DFT results

Cd3Y (space group Fm-3m) by r²SCAN => mean density of states in a window of roughly ±0.2 eV centred on EF 0.302 states/eV per atom, mean carrier speed at the Fermi energy 9.021 10⁵ m/s
Au2CuIn (space group P3m1) by PET-MAD-S 1.6 (machine-learned potential) (remark: without LO-TO splitting) => highest optical phonon frequency at Γ 209 cm-1